Simulation summary

Q: What does r2SCAN with half a core hole give for an O atom (neighbours Ga at 1.89 Å (which has 4 O), In at 2.06 Å (4 O), In at 2.22 Å (6 O)) in low-density amorphous structure of InGaZnO₄ at 5.24 grams per cubic centimetre (sample 1, generated by quenching, no defect introduced, smeared by 1 eV, energy axis anchored to the peak position measured for ZnO) (remark: such values missed their lab check; a learned potential made the glass)?
A: The O K-edge absorption threshold (taken at a cross-section of 0.25 Mb) is 531.20 eV, the absorption-weighted mean photon energy ⟨E⟩ at the O K edge from 528 to 548 eV is 538.60 eV, the location of the 1st of 3 maxima in the O K-edge absorption cross-section is 533.7 eV, the energy of the 2nd of 3 peaks in the O K-edge XANES is 538.3 eV and the O K-edge XANES peak position (peak 3 of 3) is 540.7 eV.